Calculated properties

Mg2 O12 Pb1 S3 (P63/m)
functional: SevenNet-l3i5 (machine-learned potential)
bulk modulus: 41 GPa

Ge4 Hf2 Si2 Ta1 (C222)
functional: PET-OMat-S (machine-learned potential)
bulk modulus: 135 GPa

CsK2Na (P4/mmm)
functional: MACE-MPA-0 (machine-learned potential)
bulk modulus: 4 GPa

Ge6 Si1 Sn5 (P31m)
functional: PBEsol
bulk modulus: 56 GPa

MgCd3Cu8 (P-4m2)
functional: MACE-MPA-0 (machine-learned potential)
bulk modulus: 89 GPa

KRb3Na4Te4 (P-43m)
functional: PBEsol
bulk modulus: 16 GPa

Na2 Nb1 O6 Ta1 (P4/mmm)
functional: MACE-MPA-0 (machine-learned potential)
bulk modulus: 182 GPa

Al1 Ga1 In1 S1 Se2 (Cm)
functional: PET-OMat-S+D3(BJ) (machine-learned potential)
bulk modulus: 27 GPa

Mg2 O6 Si1 Sn1 (R3)
functional: rigid-ion Morse (force field)
bulk modulus: 163 GPa

Ni5 Pt2 (R-3m)
functional: PET-OMat-S (machine-learned potential)
bulk modulus: 214 GPa

In1 N8 Sc5 Y2 (C222)
functional: SevenNet-0 (machine-learned potential)
bulk modulus: 190 GPa

Ge1 Sb2 Se4 (R-3m)
functional: PET-OMAD-S (machine-learned potential)
remark: doubtful: it relaxed to a cell whose proportions differ from the given one's by over 8%
bulk modulus: 51 GPa